First-principles data

## CrRh2 (P63/mmc), (0001) surface, 19.1 Å film
LDA results
calculated band-gap energy: 0.00 eV

## TiScN (100) (Pnma), slab thickness = 10.6 Å
HSE03 results
remark: doubtful: the cells may differ in a second way, such as a distortion that only some of them made, so their differences needn't come from the stated change
workfunction: 3.34 eV

## Pb₂RuNaO₆ (P2₁/c)
r²SCAN results
formation energy from the elements: -1.25 eV/atom

## In₃Pt₂Y₂ (C2/m)
PET-OMAD-S (machine-learned potential) results
Hill shear modulus: 33.81 GPa
polycrystalline Young's modulus (Hill): 90.50 GPa
polycrystalline Poisson's ratio ν (Hill average): 0.338
aggregate compressional wave velocity V_P: 3.715 km s⁻¹
S-wave velocity of the polycrystalline material: 1.836 km s⁻¹
θ_D from the mean sound velocity: 220.4 K

## Ni₄Pd₃ (11-20) (R3m), slab thickness = 5.2 Å
r²SCAN results
DOS within ~0.2 eV of E_F: 0.668 states/eV per atom
DOS spin polarization near E_F: -55.01 %
largest atomic spin magnetic moment: 1.255 Bohr magnetons

## In₅AgTe₈ (P-42m), I_Te defect (next to 1 Ag and 2 In), 1 of 16 replaced
r2SCAN+SOC results
remark: doubtful: it includes the strain energy of another functional's geometry
ΔE_sub: 0.32 eV

## HfCuSi2, (100) film, about 7 Å thick, with Au for the outermost Cu
HSE06 results
workfunction: 4.72 eV

## Al₅Ag₃ (P3m1)
SevenNet-0 (machine-learned potential) results
single-crystal elastic constant C44: 22.75 GPa
polycrystalline Poisson's ratio ν (Hill average): 0.402

## NbV2Ru6Zn3 (Immm)
PBEsol results
DOS within ~0.4 eV of E_F: 0.819 states/eV per atom
Hill shear modulus: 86.24 GPa
polycrystalline Young's modulus (Hill): 232.0 GPa
highest Γ-point phonon frequency of the simulation cell: 264.6 1/cm
excess enthalpy over a mechanical mixture of Fm-3m NbRu₂Zn and Fm-3m VRu₂Zn: 4.684 meV atom⁻¹
polycrystalline Poisson's ratio ν (Hill average): 0.345

## ordered Sc₃Pt₂Al₀.₅Ga₀.₅ (C2/m)
MACE-MPA-0 (machine-learned potential) results
atomic volume: 19.1 A^3/atom

## SnSi₅ (Cmc2₁)
r2SCAN+SOC results
DOS within ~0.4 eV of E_F: 0.047 states/eV per atom

## ordered Zr₀.₈₇₅Ti₀.₁₂₅N (P4/mmm), V_N× defect (site 3 of 4), 32-site supercell
r²SCAN results
DOS within ~0.4 eV of E_F: 0.364 states/eV per atom